Computed values

HSE06 predicts that O-site N adjacent to Ga-site Sn in beta-gallium(III) oxide (most stable geometry for each charge state) (remark: the supercell may bias an open shell's anisotropy; its two charges lie on unlike sites or axes; not checked against measurements) has a transition level above the valence band top at a hydrostatic volume change of -1.5% (+1/0) of 1.729 eV, a transition level above the valence band top at a hydrostatic volume change of +1.5% (+1/0) of 1.710 eV, a transition level above the valence band top at -2% biaxial strain in the (001) plane (+1/0) of 1.701 eV, a transition level above the valence band top at +2% biaxial strain in the (001) plane (+1/0) of 1.670 eV, a transition level above the valence band top at -1% strain under uniaxial stress along [100] (+1/0) of 1.723 eV and a transition level above the valence band top at +1% strain under uniaxial stress along [100] (+1/0) of 1.714 eV.